DFT results

At the r2SCAN+D3(BJ) level, a two-dimensional (2D) nanosheet of Bi2Sb2S3Te3 [Cm] (1L nanosheet) (remark: doubtful) shows an electron affinity of 4.98 eV.